Simulation summary

Formula  System  Method  Remark  Axial ⁹¹Zr hyperfine coupling b (A∥ = a + 2b) [MHz]
monoclinic zirconium oxide  V_Zr center, charge -3, spin 1/2, about C1 symmetry, nucleus: Zr with 7 O at 1.92 to 2.32 Å, 2.12 Å from the atom with the most spin  DD-PBE0 on HSE06 geometries  this charge is never the stable one; the isotropic part lacks core polarization  -1.43